Calculated properties

When WMo2C3 (space group Amm2) is calculated with hybrid DFT (HSE06) (remark: doubtful: it includes the strain energy of another functional's geometry), the formation energy per atom is -0.19 eV per atom. When TiVC (space group P4/nmm) is calculated with SCAN, the formation energy per atom is -0.65 eV per atom. We ran DFT (PBEsol) on TiTaGaAl (space group Pmmm) and found that its formation energy per atom is -0.34 eV per atom. We ran r²SCAN+SOC on InAu2Sb (space group Pm) and found that its formation energy per atom is -0.13 eV per atom. When Ca4Te3O (space group Pm-3m) is calculated with SOGGA, the formation energy per atom is -1.53 eV per atom. When La2RuPd (space group P4/mmm) is calculated with DFT (PBEsol), the formation energy per atom is -0.40 eV per atom. When Fr2KH3 (space group I4/mmm) is calculated with DFT (PBEsol), the formation energy per atom is -0.13 eV per atom. When Ag2CoSiO4 (space group I-42m) is calculated with N12, the formation energy per atom is -1.18 eV per atom. We ran hybrid DFT (HSE06) on SnGe4Si (space group P3m1) (remark: doubtful: it includes the strain energy of another functional's geometry) and found that its formation energy per atom is 0.07 eV per atom. When SnWMoS6 (space group Cm) is calculated with rVV10, the formation energy per atom is -0.59 eV per atom. We ran DFT (PBEsol) on Sr2CdSi (space group Amm2) and found that its formation energy per atom is -0.33 eV per atom. We ran RPA@r²SCAN on IrAlF6 (space group R-3) and found that its formation energy per atom is -2.54 eV per atom. When MoPd3 (space group I4/mmm) is calculated with SevenNet-0 (machine-learned potential), the formation energy per atom is -0.14 eV per atom. We ran hybrid DFT (HSE06) on BaSr3Cd4In4 (space group Pm) and found that its formation energy per atom is -0.46 eV per atom. When HfPtNiAl (space group F-43m) is calculated with DFT (LDA), the formation energy per atom is -0.84 eV per atom. We ran PET-OMAD-S (machine-learned potential) on Cu4TiTe4 (space group I-42m) and found that its formation energy per atom is -0.24 eV per atom. When ZrSnC2 (space group P3m1) is calculated with hybrid DFT (HSE06) (remark: doubtful: it includes the strain energy of another functional's geometry), the formation energy per atom is 0.23 eV per atom. When NaVNiAs2 (space group I-4m2) is calculated with DFT (r2SCAN), the formation energy per atom is -0.50 eV per atom. When Hf3Sb (space group Pm-3n) is calculated with OFR2, the formation energy per atom is -0.28 eV per atom. We ran MS0 on SrCa3Ge2O8 (space group Pm) and found that its formation energy per atom is -2.58 eV per atom. We ran PET-OMat-S (machine-learned potential) on IrRuCu2Al4 (space group Cmm2) and found that its formation energy per atom is -0.59 eV per atom. We ran SevenNet-0 (machine-learned potential) on Ba3SrTa2O9 (space group P-3m1) and found that its formation energy per atom is -3.03 eV per atom. When SnWS4 (space group R3m) is calculated with rVV10, the formation energy per atom is -0.44 eV per atom. We ran r²SCAN+SOC on LaZnAuAg (space group R3m) and found that its formation energy per atom is -0.45 eV per atom. When AgTl3As2Se2 (space group P-4m2) is calculated with r²SCAN+D3(BJ)-ATM, the formation energy per atom is -0.07 eV per atom. When CaYAu2Ga4 (space group Amm2) is calculated with DFT (PBEsol), the formation energy per atom is -0.68 eV per atom. When AgCuIn4 (space group P4/mmm) is calculated with DFT (LDA), the formation energy per atom is -0.05 eV per atom. We ran DFT (r2SCAN) on Sr3Ag2PdZn3Ga3 (space group Cm) and found that its formation energy per atom is -0.38 eV per atom. When PbGe2Cl6 (space group C2/m) is calculated with LAK (remark: doubtful: it includes the strain energy of another functional's geometry), the formation energy per atom is -1.12 eV per atom. We ran hybrid DFT (HSE06) on NbAu (space group Pmma) and found that its formation energy per atom is -0.09 eV per atom. When ZnInAlS4 (space group I-4) is calculated with MS1, the formation energy per atom is -0.89 eV per atom. When Cd3PbS4 (space group Pm-3m) is calculated with hybrid DFT (HSE06), the formation energy per atom is -0.57 eV per atom.